[HSE] MgZnS2 in Pmc21, (010) surface, 6.8 Å film: calculated lowest direct band-gap energy E_dir = 4.018 eV
[HSE] Sc3NO3 in P2_1/m, (010) face, 6.3 Å thick layer: calculated lowest direct band-gap energy E_dir = 3.981 eV
[HSEsol+SOC] CdGeO3 perovskite in Pnma, (100) surface, 10.6 Å film: calculated lowest direct band-gap energy E_dir = 2.680 eV
[r²SCAN] Hg2SiS4 in I-42m, (100) face, 8.7 Å thick layer: calculated lowest direct band-gap energy E_dir = 2.452 eV